formula & symmetry & case & method & surface energy [J/m2] \\
\hline
Ga$_{5}$P$_{2}$As$_{2}$Sb & R3m & (11$\bar{2}$0) surface plane, film 8.1 angstroms in thickness & GGA-PBE & 0.5 \\